Simulation summary

Formula; Space group; Method; Remark; Result
tetragonal InGaP2(112) [zincblende (110)] grown on cubic thallium bromide (110); -; r²SCAN+rVV10; -; "W_sep 0.622 J m-2; shortest interatomic distance across the interface 2.65 Å; dipole-induced potential shift at the interface 0.802 eV"
SrSnO3/Ba0.5Sr0.5ZrO3 on SrSnO3(001); -; a dielectric-dependent hybrid with spin–orbit coupling; -; "valence band offset of the first layer with respect to the second layer -0.206 eV; theoretical energy gap of the first layer 4.28 eV; theoretical energy gap of the second layer 5.59 eV"
SrWN3; P1; r2SCAN; -; "calculated density 7.25 g/cc; energy relative to competing phases 51 meV per atom; atomization energy per atom 5.65 eV/atom"
hcp osmium(0001) grown on monoclinic strontium metasilicate (10-1); -; r²SCAN+rVV10; -; "shortest interatomic distance across the interface 2.05 Å; dipole-induced potential shift at the interface 1.19 eV"
IrMo on a hafnium oxide substrate; -; r2SCAN; "a learned potential made the glass; this method failed a lab check: effective work function on HfO₂"; WF_eff 4.23 eV
bcc lithium(110) grown on hexagonal tantalum disulfide (0001), fit 2; -; r²SCAN+rVV10; -; "W_sep 2.50 J m-2; shortest interatomic distance across the interface 2.26 Å; Φ(film) − Φ(substrate) -2.88 eV"
F-43m GaP(111)B on P63/mmc SrCuAs(0001); -; r²SCAN+rVV10; -; "W_sep 1.62 J m-2; shortest interatomic distance across the interface 2.62 Å; dipole-induced potential shift at the interface 2.45 eV"
bcc lithium(110) grown on Cu3Au-type PaIr3(110), fit 3; -; r²SCAN+rVV10; -; "W_sep 3.01 J m-2; shortest interatomic distance across the interface 2.47 Å; Φ(film) − Φ(substrate) -1.28 eV"
bilayer As2PO5(OH); -; r²SCAN+rVV10; -; "work of separation W_sep 0.201 J m-2; k_s 17.4 GPa/nm; vertical distance between the layers' facing surface atoms 1.59 Å"
tetragonal calcium molybdate (001)/cubic calcium oxide (100) interface; -; r²SCAN+rVV10 with HSE06 band edges; -; "valence band offset of the film with respect to the substrate -2.27 eV; conduction band offset of the film with respect to the substrate -2.76 eV"
tetragonal NaMgAs(001)/rhombohedral cuprous ferrite (01-12) interface; -; r²SCAN+rVV10 with HSE06 band edges; -; "valence band offset of the film with respect to the substrate 0.816 eV; conduction band offset of the film with respect to the substrate 0.856 eV"
titanium carbide (100)/single-layer lead iodide contact; -; r²SCAN+rVV10; -; "unrelaxed work of separation W_sep 0.278 J m-2; vertical distance between the monolayer and the surface 3.45 Å; WF of the contact 4.68 eV; E_vac(with sheet) − E_vac(without sheet) -0.214 eV"
orthorhombic KAs(001) grown on cubic thallium hexachloroplatinate (110); -; r²SCAN+rVV10; -; "W_sep 1.05 J m-2; shortest interatomic distance across the interface 2.92 Å; dipole-induced potential shift at the interface -3.33 eV"
rhombohedral yttrium iodide (0001) grown on orthorhombic aluminum titanate (011); -; r²SCAN+rVV10; -; "W_sep 0.206 J m-2; shortest interatomic distance across the interface 3.23 Å; dipole-induced potential shift at the interface -0.160 eV"
rhombohedral strontium cyanamide (01-12)/hexagonal zinc oxide (11-20) interface; -; r²SCAN+rVV10 with HSE06 band edges; -; "valence band offset of the film with respect to the substrate 1.01 eV; conduction band offset of the film with respect to the substrate 2.90 eV"
interface between chromium(110) and zinc oxide (10−10); -; r²SCAN+rVV10; -; interface distance d_int 1.20 Å